Calculated properties

When Cu1 Pt2 Ta1 (P4/mmm) is calculated with DFT-r2SCAN, the formation energy is -0.51 eV per atom.
When Ga1 Li3 (Fm-3m) is calculated with BEEF-vdW, the formation energy is -0.23 eV per atom.
When Cu1 O4 Sc2 (I4/mmm) is calculated with RPA@r2SCAN (remark: doubtful: it includes the strain energy of another functional's geometry), the formation energy is -2.75 eV per atom.
When As3 Ga1 In5 N3 (P3m1) is calculated with DFT-PBEsol, the formation energy is 0.22 eV per atom.
We ran DFT (LDA) on Cu1 Te8 V4 (F-43m) (remark: doubtful: it includes the strain energy of another functional's geometry) and found that its formation energy is -0.23 eV per atom.
When Se1 Sn1 Te1 (P3m1) is calculated with MACE-MPA-0 (machine-learned potential) (remark: doubtful: it includes the strain energy of another functional's geometry), the formation energy is -0.23 eV per atom.
We ran DFT-PBEsol on CuCd2ScTe4 (I-42m) and found that its formation energy is -0.47 eV per atom.
We ran DFT-PBEsol on Pb2VO4 (I4/mmm) and found that its formation energy is -1.65 eV per atom.